DFT results

LaSi$_{2}$P$_{6}$ [Cmc2$_{1}$, orthorhombic] / DFT-r2SCAN / c-axis hole mass m$_{h}$,c: 1.1 m_e / hole effective mass along the a axis: 2.3 m_e / m$_{h}$* along b: 29 m_e
C$_{28}$H$_{22}$N$_{4}$O$_{2}$ [P-1, triclinic] / r2SCAN+rVV10 / hole effective mass along [110]: 1.6 m_e
Cs$_{3}$Sm$_{2}$HoTe$_{6}$ [C2/m, monoclinic] / r2SCAN+rVV10 / hole effective mass along the a axis: 0.38 m_e / m$_{h}$* along b: 0.38 m_e / out-of-plane hole effective mass (⊥ ab): 2.6 m_e
C$_{10}$H$_{8}$N$_{8}$Pt [C2/c, monoclinic] / r2SCAN+rVV10 / c-axis hole mass m$_{h}$,c: 17 m_e / m$_{h}$* along b: 26 m_e / hole effective mass perpendicular to the bc plane: 37 m_e
Lu(ClO$_{4}$)$_{3}$·3H$_{2}$O [P-1, triclinic] / r2SCAN+rVV10 / valence-band hole effective mass at an angle of 13° to c: 43 m_e
C$_{7}$H$_{6}$N$_{2}$O$_{8}$ [C2, monoclinic] / r2SCAN+rVV10 / m$_{h}$* along b: 0.82 m_e / m$_{h}$* (9° from c*): 22 m_e
C$_{22}$H$_{18}$O$_{6}$ [C2, monoclinic] / r2SCAN+rVV10 / m$_{h}$* along b: 3.2 m_e / valence-band hole effective mass at an angle of 6° to c: 10 m_e
Ag$_{2}$GeS$_{3}$ [Cc, monoclinic] / DFT-r2SCAN / valence-band hole effective mass at an angle of 4° to c: 0.79 m_e / m$_{h}$* along b: 1.8 m_e / hole mass 4° off the bc-plane normal: 3.6 m_e
Cs$_{2}$UTeI$_{5}$ [I4mm, tetragonal] / r2SCAN+U / hole eff. mass (ab plane): 2.3 m_e / c-axis hole mass m$_{h}$,c: 1.0 m_e
C$_{4}$H$_{6}$N$_{4}$O$_{2}$ [Cmcm, orthorhombic] / r2SCAN+rVV10 / hole effective mass along the a axis: 1.2 m_e / m$_{h}$* along b: 1.8 m_e / c-axis hole mass m$_{h}$,c: 3.1 m_e
C$_{15}$H$_{16}$INO$_{3}$ [P2$_{1}$, monoclinic] / r2SCAN+rVV10 / m$_{h}$* along b: 7.2 m_e / effective mass of holes in a direction inclined at 18° to [101]: 17 m_e / effective mass of holes in a direction inclined at 7° to [10−1]: 49 m_e
ZrKCl14 [#1] / r2SCAN+rVV10 / hole eff. mass (3° from a): 3.8 m_e / valence-band hole effective mass at an angle of 2° to c: 7.4 m_e / hole effective mass along b*: 30 m_e
Rb$_{2}$CeSnS$_{4}$ [P2/m, monoclinic] / r2SCAN+rVV10 / hole eff. mass (4° from a): 0.53 m_e / m$_{h}$* along b: 2.4 m_e / m$_{h}$* (4° from c*): 6.8 m_e
In$_{2}$SiF$_{6}$ [Fmmm, orthorhombic] / r2SCAN+rVV10 / c-axis hole mass m$_{h}$,c: 0.49 m_e / hole effective mass along the a axis: 0.72 m_e / m$_{h}$* along b: 5.9 m_e
Li3Ni2(CO3)4 [P1] / r2SCAN+U / effective mass of holes in a direction inclined at 10° to [01−1]: 23 m_e / hole mass 19° off the bc-plane normal: 50 m_e
Cs2SiTeSeS [C2/m] / r2SCAN+rVV10 / m$_{h}$* along b: 0.62 m_e / valence-band hole effective mass at an angle of 9° to c: 1.4 m_e / hole mass 9° off the bc-plane normal: 3.4 m_e
BiScS$_{3}$ [P2$_{1}$/m, monoclinic] / r2SCAN+rVV10 / m$_{h}$* (5° from c*): 0.41 m_e / m$_{h}$* along b: 1.0 m_e / hole eff. mass (5° from a): 1.1 m_e
gamma-calcium sulfate [P6$_{4}$22, hexagonal] / DFT-r2SCAN / hole eff. mass (ab plane): 5.4 m_e / c-axis hole mass m$_{h}$,c: 3.8 m_e
C$_{6}$H$_{4}$N$_{3}$Cl [P-1, triclinic] / r2SCAN+rVV10 / effective mass of holes in a direction inclined at 17° to [11−1]: 2.7 m_e / hole mass m$_{h}$ at 18° off the b-axis: 4.2 m_e / effective mass of holes in a direction inclined at 11° to [1−11]: 21 m_e
strontium bromate [Cc, monoclinic] / DFT-r2SCAN / m$_{h}$* along b: 5.1 m_e / m$_{h}$* (5° from c*): 9.2 m_e / hole eff. mass (5° from a): 15 m_e
CuTeF$_{6}$ [C2/c, monoclinic] / DFT-r2SCAN / hole eff. mass (23° from a): 1.2 m_e / hole effective mass along [101]: 4.8 m_e / m$_{h}$* along b: 7.8 m_e
C$_{3}$H$_{9}$N$_{9}$O$_{2}$ [P2$_{1}$, monoclinic] / r2SCAN+rVV10 / hole effective mass along the a axis: 6.6 m_e
Ag$_{3}$Sc$_{3}$TiS$_{8}$ [R-3m, rhombohedral] / DFT-r2SCAN / hole eff. mass (ab plane): 0.63 m_e / c-axis hole mass m$_{h}$,c: 0.66 m_e
ordered ZnBr$_{1.5}$Cl$_{0.5}$ [Pmm2, orthorhombic] / r2SCAN+rVV10 / hole effective mass along the a axis: 0.58 m_e / c-axis hole mass m$_{h}$,c: 13 m_e / m$_{h}$* along b: 15 m_e
K$_{2}$CoCl$_{2}$F$_{2}$ [C2/m, monoclinic] / r2SCAN+U / m$_{h}$* along b: 14 m_e / valence-band hole effective mass at an angle of 2° to c: 15 m_e
RbYbCl$_{3}$ [P6$_{3}$/mmc, hexagonal] / r2SCAN+rVV10 / c-axis hole mass m$_{h}$,c: 16 m_e
C$_{4}$H$_{3}$CuI$_{2}$N$_{2}$ [P2$_{1}$2$_{1}$2$_{1}$, orthorhombic] / r2SCAN+rVV10 / hole effective mass along the a axis: 0.50 m_e
C$_{17}$H$_{12}$ClNO$_{2}$ [P-1, triclinic] / r2SCAN+rVV10 / hole mass m$_{h}$ at 13° off the b-axis: 2.5 m_e / effective mass of holes in a direction inclined at 5° to [1−11]: 4.2 m_e / hole mass 16° off the bc-plane normal: 5.9 m_e
MgInTiCl$_{6}$ [Cc, monoclinic] / r2SCAN+U+rVV10 / m$_{h}$* along b: 4.8 m_e / hole eff. mass (16° from a): 11 m_e / m$_{h}$* (16° from c*): 19 m_e
LiCdCl$_{3}$ [P2$_{1}$/m, monoclinic] / r2SCAN+rVV10 / hole eff. mass (21° from a): 2.4 m_e / m$_{h}$* along b: 4.0 m_e / effective mass of holes in a direction inclined at 8° to [101]: 5.0 m_e
ZnAu2F8 [P21/c] / DFT-r2SCAN / m$_{h}$* along b: 2.1 m_e / valence-band hole effective mass at an angle of 31° to c: 9.0 m_e
Cs2PdICl3 [Amm2] / r2SCAN+rVV10 / hole effective mass along the a axis: 1.3 m_e / c-axis hole mass m$_{h}$,c: 30 m_e / m$_{h}$* along b: 41 m_e